formula  symmetry  case  theory  remark  result
transition state of the gas-phase protolysis Ti(CH3)2Cp2 + N2H4 → Ti(NH2NH)(CH3)2Cp + CpH  -  on the singlet surface  ωB97X-D3(BJ)  -  breaking Ti–C bond length 3.81 angstrom; MBO of the breaking Ti–C bond 0.12; breaking H–N bond length 1.30 angstrom; MBO of the breaking H–N bond 0.38; r(Ti–N) for the bond being formed 2.02 angstrom; MBO of the forming Ti–N bond 1.17
the aqueous oxidation of the Ge-H bond of Ge(GeH3)3-H (a cluster model of germanium) by H2O2 with HCl  -  3 further explicit waters, etchant at 1 mol/L, its parts already together, one-step oxidation  ωB97M-V/SMD//B3LYP-D4  this method missed its lab check  complexation free energy at 25 °C (reactant complex minus separated reactants) 31.7 kJ mol⁻¹; Gibbs energy at 25 °C of the activated complex (forming Ge···O and H···O, breaking Ge···H and O···O) minus that of the isolated reactants 123.1 kJ mol⁻¹; relative free energy of the product complex (PC) at 25 °C, with the sum of the isolated reactants set to zero -355.1 kJ mol⁻¹
4H-SiC  P63mc  Cl on C's site next to Ti on Si's site, 4H polytype, charge +3, on the C site with 4 Si at 1.89 Å and the Si site with 4 C at 1.88 to 1.89 Å, atom: C with 3 Si at 1.85 to 1.89 Å and 1 Ti at 1.96 Å, 2.0 Å from the defect  HSE06 ΔSCF on r2SCAN geometries  such values missed their lab check  C 1s BE shift referenced to the same crystallographic site in the pristine host 0.64 eV; C 1s binding energy minus its site-averaged value in the defect-free lattice 0.61 eV
SiO2 on biaxially strained Si0.75Ge0.25(110) (in-plane lattice constant of Si)  -  Si dangling bond (backed by three Si, a centre of the Pb family) near the interface, 0.7 Å into the Si0.75Ge0.25 from interface 2, total charge 0, reaction: Si• + H2O → Si-OH + H  r2SCAN+rVV10  one path at one site in one model; the bonds that change differ from those named; the released atom ends up bonded, not free; the products have a lower arrangement; not checked against measurements  back-reaction barrier, E_b,rev 0.61 eV
HF2⁻-mediated Si–N bond scission in the SiCN model cluster SiF3-N(CH3)SiH3 in water  -  1 M etchant, 3 more waters treated explicitly, associative channel  LC-ωPBE-D3(BJ)/SMD//B3LYP-D4  this method missed its lab check  G(INT3, adduct) − G(separated reactants) at 25 °C -56.0 kJ mol⁻¹; G_rel of TS4 (Si-N scission, H transfer, T = 25 °C, isolated reactants as zero) -26.8 kJ mol⁻¹; relative free energy of the product complex (PC) at 25 °C, with the sum of the isolated reactants set to zero -63.8 kJ mol⁻¹
AlN(0001) with a 3:4 ratio of adsorbed F to top-layer Al  -  C atom (bonded to 3 H and C) of intact adsorbed EtOH, 1.00 nm⁻² coverage  HSE06 ΔSCF on r2SCAN+rVV10 geometries  not checked against measurements; the slab has an unscreened polarization field; a bond of the surface opens  C 1s core-level shift relative to C bonded to 3 H and C in gas-phase EtOH -0.01 eV
pre-reactive complex in the gas-phase insertion reaction of AlH(CH3)2 with SiHCl to give Al(SiH2Cl)(CH3)2  -  singlet state  ωB97X-D3(BJ)  -  S_rel (298 K, 1 bar, separated reactants as zero) -182.5 J/(mol K); length of the additional Al-H bond between the two reactants 1.73 angstrom; Mayer bond order of the additional Al–H bond between the two reactants 0.42; length of the additional C-Si bond between the two reactants 2.04 angstrom; Mayer bond order of the additional C–Si bond between the two reactants 0.77; Hirshfeld fragment charge (first reactant) 0.13 e
wurtzite ZnO  -  Tc replacing Zn, charge +2, spin 1/2, about Cs symmetry, nucleus: Zn with 4 O at 1.97 to 2.02 Å, 3.42 Å from the atom with the most spin  DD-PBE0 on HSE06 geometries  the ground state is unsure  C_Q(⁶⁷Zn) 6.58 MHz; spin-up minus spin-down electron count in the atom's Voronoi cell 0.004 electrons